DFT results

With HSE06 ΔSCF, we obtain for a Si atom (bonded to 4 O at 1.60 to 1.68 Å; 3.9 Å from the defect's centre; 2.6 Å into the amorphous SiO2 from the SiO2/Hf0.5Zr0.5O2 interface nearest the channel's lower face) at interstitial H (charge +1; 2.8 Å into the amorphous SiO2 from the SiO2/Hf0.5Zr0.5O2 interface nearest the channel's lower face) in a stack of Hf0.5Zr0.5O2/SiO2 (IL)/Si(001) (remark: atoms' shifts narrowly missed their lab check; one small model of the interface; the frozen core made Si's shifts 12% too large in test molecules; includes this model's interface dipole) a ΔE_B(Si 2p) referenced to the mean E_B inside the Si without the defect of 4.90 eV. Calculations on a Si atom (bonded to 1 H at 1.47 Å, 1 N at 1.71 Å and 2 Si at 2.33 to 2.35 Å; bonded to the added H; 1.2 Å into the Si from the interface) at interstitial H (charge -1; 0.1 Å into the amorphous Si4O5N2 from the interface) in a stack of Si(001)–Si4O5N2 interface with PBEsol ΔSCF on HSE06 geometries (remark: atoms' shifts narrowly missed their lab check; one small model of the interface; the frozen core made Si's shifts 12% too large in test molecules) yield a ΔE_B(Si 2p) referenced to the mean E_B inside the Si without the defect of 0.05 eV, an initial-state Si 2p CLS vs. the mean line of the defect-free Si interior of -0.48 eV and a ΔBE(Si 2p), final-state term, w.r.t. mean line inside defect-free Si of 0.53 eV. Calculations on a Si atom (bonded to 1 B at 2.04 Å and 3 Si at 2.35 to 2.37 Å; bonded to the added B; 1.8 Å into the Si from the interface) at a Si dangling bond (backed by two Si and one O) with B in place of the Si (charge 0; 1.1 Å into the Si from the interface) in a stack of HfO2 on Si(001) with r2SCAN ΔSCF on HSE06 geometries (remark: atoms' shifts narrowly missed their lab check; one small model of the interface; the frozen core made Si's shifts 12% too large in test molecules) yield a ΔE_B(Si 2p) referenced to the mean E_B inside the Si without the defect of -0.45 eV. Calculations on a Si atom (bonded to 3 O at 1.60 to 1.68 Å and 1 Si at 2.34 Å; 3.3 Å from the defect's centre; 1.2 Å into the amorphous SiO2 from the interface) at an O vacancy with added Cl (charge -1; 0.1 Å into the amorphous SiO2 from the interface) in a stack of interface model of orthorhombic Hf0.5Zr0.5O2(100) on a-SiO2 with r2SCAN ΔSCF on HSE06 geometries (remark: atoms' shifts narrowly missed their lab check; one small model of the interface; the alloy is an ordered stand-in; includes a wider rearrangement of the stack; atoms move off their sites; the frozen core made Si's shifts 12% too large in test molecules) yield a defect-induced shift in the Si 2p binding energy of the same atom of -1.04 eV. With HSE06 ΔSCF on r2SCAN geometries, we obtain for a Se substitutional on As adjacent to a Si substitutional on As (SeAs–SiAs) in zinc-blende GaAs (F-43m) (charge 0, atom: Si with 4 Ga at 2.37 to 2.38 Å, part of the defect) (remark: such values missed their lab check; one k-point can split like atoms by about 0.3 eV; the frozen core may make Si's shifts 10 to 20% too large) a Si 2p core-level binding energy shift relative to substitutional Si on the Ga site in charge state +1 of -2.76 eV. Calculations on a Si atom (bonded to 3 Si at 2.35 to 2.42 Å; 2.1 Å from the defect's centre; 8.8 Å into the Si from the interface) at a Si vacancy (charge -2; 8.6 Å into the Si from the interface) in a stack of Si(110)–SiO2 interface with r2SCAN ΔSCF on HSE06 geometries (remark: atoms' shifts narrowly missed their lab check; one small model of the interface; the frozen core made Si's shifts 12% too large in test molecules) yield a defect-induced shift in the Si 2p binding energy of the same atom of -0.97 eV. Calculations on a Si atom (bonded to 1 O at 1.66 Å and 3 Si at 2.38 to 2.47 Å; 2.0 Å from the defect's centre; 0.4 Å into the Si0.75Ge0.25 from the Si0.75Ge0.25/SiO2 interface at the channel's upper face) at an O vacancy with added F (charge -1; 0.6 Å into the amorphous SiO2 from the Si0.75Ge0.25/SiO2 interface at the channel's upper face) in a stack of HfO2/SiO2 on Si0.75Ge0.25(001) strained to Si with PBEsol ΔSCF on HSE06 geometries (remark: atoms' shifts narrowly missed their lab check; one small model of the interface; the alloy is an ordered stand-in; the frozen core made Si's shifts 12% too large in test molecules) yield a defect-induced shift in the Si 2p binding energy of the same atom of -1.08 eV, an initial-state Si 2p binding energy shift relative to the same atom in the defect-free structure of -0.68 eV and a final-state relaxation contribution to the Si 2p BE shift vs. the same atom with no defect of -0.40 eV. With PBEsol ΔSCF on HSE06 geometries, we obtain for a Si atom (bonded to 4 O at 1.59 to 1.81 Å; 3.5 Å from the defect's centre; 1.8 Å into the amorphous SiO2 from the interface) at an O vacancy with added 2 H (charge +4; 0.5 Å into the amorphous SiO2 from the interface) in a stack of monoclinic HfO2(001) on amorphous SiO2 (remark: atoms' shifts narrowly missed their lab check; one small model of the interface; atoms move off their sites; the passivant doesn't stay bonded at the defect; the frozen core made Si's shifts 12% too large in test molecules) a ΔE_B(Si 2p) referenced to the average line position inside the a-SiO2 layer without the defect of 1.49 eV, a silicon 2p chemical shift excluding final-state screening, referred to the average photoemission line inside the amorphous SiO2 film without the defect of 2.02 eV and a core-hole screening part of the silicon 2p XPS peak shift from the mean position inside the defect-free amorphous SiO2 layer of -0.53 eV. With HSE06 ΔSCF on r2SCAN geometries, we obtain for Si on C's site next to Si on C's site in 4H-SiC (P63mc) (4H polytype, charge +2, on the C site with 4 Si at 1.88 to 1.90 Å, atom: Si with 5 Si at 2.18 to 2.55 Å, part of the defect) (remark: such values missed their lab check; the frozen core may make Si's shifts 10 to 20% too large) a Si 2p core-level binding energy shift relative to the average over Si sites in the perfect crystal of -0.89 eV. With r2SCAN ΔSCF on HSE06 geometries, we obtain for a Si atom (bonded to 3 O at 1.62 to 1.65 Å and 1 Ga at 2.49 Å; 2.9 Å from the defect's centre; 1.7 Å into the amorphous SiO2 from the interface at the Ga face (0001) of GaN) at an O vacancy with added H (charge -1; 0.9 Å into the amorphous SiO2 from the interface at the Ga face (0001) of GaN) in a stack of SiO2/GaN system (polar GaN orientations) (remark: atoms' shifts narrowly missed their lab check; one small model of the interface; atoms move off their sites; the frozen core made Si's shifts 12% too large in test molecules) a ΔE_B(Si 2p) referenced to the average line position inside the a-SiO2 layer without the defect of -2.05 eV. With HSE06 ΔSCF, we obtain for a Si atom (bonded to 1 H at 1.71 Å and 4 Si at 2.33 to 2.53 Å; bonded to the added H; 6.3 Å into the Si from the interface) at interstitial H (charge -1; 7.3 Å into the Si from the interface) in a stack of commensurately grown Si0.5Ge0.5 on the (001) surface of silicon (remark: atoms' shifts narrowly missed their lab check; one small model of the interface; the frozen core made Si's shifts 12% too large in test molecules; includes this model's interface dipole) a shift in the silicon 2p core-electron binding energy from its mean inside the pristine Si0.5Ge0.5 of -0.43 eV. With r2SCAN ΔSCF on HSE06 geometries, we obtain for a Si atom (bonded to 3 O at 1.61 to 1.66 Å and 1 Si at 2.50 Å; 1.2 Å from the defect's centre; 2.5 Å into the amorphous SiO2 from the Si0.5Ge0.5/SiO2 interface at the channel's upper face) at an O vacancy (charge 0; 2.3 Å into the amorphous SiO2 from the Si0.5Ge0.5/SiO2 interface at the channel's upper face) in a stack of HfO2/SiO2/Si0.5Ge0.5(001) (channel strained to Si) (remark: atoms' shifts narrowly missed their lab check; one small model of the interface; the alloy is an ordered stand-in; the frozen core made Si's shifts 12% too large in test molecules) a defect-induced shift in the Si 2p binding energy of the same atom of -0.80 eV.